First-principles data

β-gallium oxide (C2/m), Sr_Ga, charge +1, spin 1, on the Ga site with 6 O at a mean 2.00 Å, about Cs symmetry, nucleus: Sr with 7 O at 2.25 to 2.87 Å, part of the defect, 2.39 Å from the atom with the most spin | hybrid DFT (HSE06) (remark: a lower, rearranged state exists) | atomic f spin population ρf (PAW sphere) 0.003 electrons